compound, symmetry, method, result
Fe5Co3, Im-3m, DFT (r2SCAN), mean on site force constant (Fe) 199 N/m; mean on site force constant (Co) 196 N/m
Ba2Sr2Y2Cu6O13, Fmm2, DFT (r2SCAN), mean on site force constant (Ba) 99 N/m; mean on site force constant (Sr) 82 N/m; mean on site force constant (Y) 175 N/m; mean on site force constant (Cu) 245 N/m; mean on site force constant (O) 150 N/m
Ba2SrBi2, P-3m1, r2SCAN+rVV10, mean on site force constant (Ba) 56 N/m; mean on site force constant (Sr) 33 N/m; mean on site force constant (Bi) 59 N/m
CuMnCrS4, Imma, DFT (r2SCAN), mean on site force constant (Cu) 86 N/m; mean on site force constant (Mn) 180 N/m; mean on site force constant (Cr) 196 N/m; mean on site force constant (S) 151 N/m
BaNiC2, Amm2, DFT (r2SCAN), mean on site force constant (Ba) 88 N/m; mean on site force constant (Ni) 159 N/m; mean on site force constant (C) 371 N/m
calcite-type GaBO3, R-3c, DFT (r2SCAN), mean on site force constant (Ga) 261 N/m; mean on site force constant (B) 633 N/m; mean on site force constant (O) 368 N/m
LiInF4, Pbcn, DFT (r2SCAN), mean on site force constant (Li) 62 N/m; mean on site force constant (In) 333 N/m; mean on site force constant (F) 118 N/m
KUO3I, P21/m, DFT (r2SCAN), mean on site force constant (K) 29 N/m; mean on site force constant (U) 667 N/m; mean on site force constant (O) 199 N/m; mean on site force constant (I) 44 N/m